| Formula | Symmetry | Method | Energy of formation [eV per atom] | measured |
|---|---|---|---|---|
| V$_{6}$PdBe | Pm$\bar{3}$ | r2SCAN | -0.09 | - |
| YScTe$_{2}$Se$_{2}$ | P$\bar{1}$ | r2SCAN | -1.52 | - |
| Ga$_{2}$Sn$_{2}$Ge | I$\bar{4}$ | r²SCAN+rVV10 | 0.14 | - |
| Al$_{2}$SeS$_{2}$ | P3m1 | r²SCAN+rVV10 | -1.15 | - |
| Zn$_{3}$H$_{2}$I$_{4}$ | C2/c | HSE06 | -0.46 | - |
| pyrite-type magnesium dioxide | - | r²SCAN+U | -1.97 | formation enthalpy -622 kJ/mol (298 K) |
| MgCdSi$_{2}$P$_{4}$ | Pc | HSEsol | -0.38 | - |
| Li$_{4}$Al$_{4}$Ti$_{2}$Nb$_{4}$WO$_{25}$ | P1 | r2SCAN | -2.84 | - |
| LaHfN$_{2}$ | Fd$\bar{3}$m | r2SCAN | -1.73 | - |
| BaAgP$_{3}$ | R$\bar{3}$m | LDA | -0.41 | - |
| palladium(II) oxide chloride | I4$_{1}$/amd | r2SCAN | -0.61 | - |
| LuZn$_{3}$Hf$_{3}$F$_{21}$ | P42$_{1}$2 | PBE0 | -3.54 | - |
| In2Se3 | P63mc | r²SCAN+rVV10 | -0.66 | In2Se3 (hexagonal): formation enthalpy -343 kJ/mol, or -0.711 eV/atom |
| PtSnS$_{4}$ | P$\bar{3}$m1 | r²SCAN+rVV10 | -0.47 | - |
| LiThAgAs$_{2}$ | P3m1 | HSEsol | -0.97 | - |
| CdGa$_{4}$ON$_{4}$ | Cmc2$_{1}$ | r2SCAN | -0.73 | - |